Simulation summary

[ωB97M-V//ωB97X-D3(BJ)] gaseous WCpH2, name: (cyclopentadienyl)dihydridotungsten: proportion of W 5d character in the extra electron's orbital in the optimised anion structure = 67 %, proportion of C 2p character in the extra electron's orbital in the optimised anion structure = 18 %, proportion of W 6s character in the extra electron's orbital in the optimised anion structure = 11 %, RMS radius of the excess-electron orbital in the relaxed anion = 1.8 Å
[ωB97M-V//ωB97X-D3(BJ)] gaseous WFCl3, name: trichlorofluorotungsten: proportion of W 5d character in the extra electron's orbital in the optimised anion structure = 75 %, proportion of Cl 3p character in the extra electron's orbital in the optimised anion structure = 13 %, proportion of F 2p character in the extra electron's orbital in the optimised anion structure = 9 %, RMS radius of the excess-electron orbital in the relaxed anion = 1.5 Å
[ωB97M-V//ωB97X-D3(BJ)] gaseous WF(OH), name: fluoro(hydroxo)tungsten: proportion of W 5d character in the extra electron's orbital in the optimised anion structure = 84 %, proportion of F 2p character in the extra electron's orbital in the optimised anion structure = 7 %, RMS radius of the excess-electron orbital in the relaxed anion = 1.3 Å
[ωB97M-V//ωB97X-D3(BJ)] gaseous WPhF5, name: pentafluoro(phenyl)tungsten: proportion of W 5d character in the extra electron's orbital in the optimised anion structure = 70 %, proportion of F 2p character in the extra electron's orbital in the optimised anion structure = 22 %, weight of the relaxed anion's excess-electron orbital outside the span of the occupied free-atom shells = 5 %, RMS radius of the excess-electron orbital in the relaxed anion = 1.4 Å